Calculated properties

| Formula | Symmetry | Functional | Result |
|---|---|---|---|
| Li3TiSbO6 | C2 | DD-r²SCANH with spin-orbit coupling | difference between the lowest direct and fundamental band gaps (E_dir − Eg) in DD-r2SCANH 0.17 eV |
| InTa2S4 | #25 | r²SCAN+rVV10 | net transport spin polarization along the majority-spin direction 0.0 %; root mean square Fermi velocity 3.36 10⁵ m/s; smallest unscreened plasma frequency for any polarisation direction 0.86 eV; resistivity scaling figure of merit ρ0 × λ 36.5 10⁻¹⁶ Ω m²; best-axis ρλ product 19.9 10⁻¹⁶ Ω m²; ρλ along the worst axis 163.0 10⁻¹⁶ Ω m² |